Computed values

r²SCAN predicts that Zr6MoBi2 (space group P-62m) has an average Bader volume of Zr of 18.7 Å^3, an average Bader volume of Mo of 28.2 Å^3 and an average Bader volume of Bi of 32.7 Å^3.
r2SCAN+rVV10 predicts that In1 Mn1 S3 Y1 (space group No. 62) has an average Bader volume of Y of 14.2 Å^3, an average Bader volume of Mn of 12.7 Å^3, an average Bader volume of In of 28.7 Å^3 and an average Bader volume of S of 30.7 Å^3.